| formula | space group | system | functional | remark | migration barrier for diffusion within the (010) plane (without zero-point energy) [eV] | migration barrier for diffusion within the (010) plane (with zero-point energy) [eV] |
|---|---|---|---|---|---|---|
| orthorhombic TiSi2 | Cmcm | Ar diffusing interstitially, via a kick-out step in which Ar replaces a lattice Si atom | r2SCAN | not checked against measurements; the lowest interstitial has a host atom off its site, which may take a high barrier to reach; the small cell strains the interstitial, raising its energy; the small cell strains the saddle, raising its energy; the barrier within one plane is at rougher settings; one hop wasn't confirmed by a DFT saddle, so a barrier may be higher; a lower path may have been missed; reaching this path from the most stable site may cost more | 1.01 | 0.99 |